Simulation summary

KLuO2 [R-3m, rhombohedral], gap: HSE06, wavelength: 589, thickness: 500
functional: r2SCAN with independent particles and HSE06's gap, at 589 nm
refractive index at 589 nm, if that lies below the direct gap: 1.86
birefringence at 589 nm, if that lies below the direct gap: 0.069

(HF)3(NF3) [R3, rhombohedral]
functional: r2SCAN+D4
formation energy: -1.19 eV/atom